When At2HgO2Sr2 (space group C2/m) is calculated with r2SCAN+SOC, the valence spin splitting is 0.00 meV, the valence spin splitting coefficient α is 0.00 eV Å, the conduction spin splitting is 0.00 meV and the conduction spin splitting coefficient α is 0.00 eV Å.
We ran r2SCAN+rVV10 on C13H17NO4 (space group P-1) and found that its electron mass (at 18° from the normal to the ac plane) is 2.9 m_e, its electron mass (at 20° from c) is 11 m_e and its electron mass (at 21° from the normal to the bc plane) is 18 m_e.